First-principles data

1. Ba₂LaS₃ (space group P3̄m1): r²SCAN+rVV10 colour parameter L* 31, CIELAB red-green coordinate a* 16, CIE b* -13, CIELAB chroma C* 21
2. Sr₂PdZnGa₂ (space group Ibam): r2SCAN colour parameter L* 81, CIELAB red-green coordinate a* -3, CIE b* 6, CIELAB chroma C* 6